First-principles data

perovskite BaTiO$_3$/BaZrO$_3$ (111) superlattice, 2 and 2 cation planes in turn, stress-free / LDA (remark: not checked against measurements) / energy of formation from the perovskites, 0.5 BaTiO$_3$ + 0.5 BaZrO$_3$ 30.2 meV per formula unit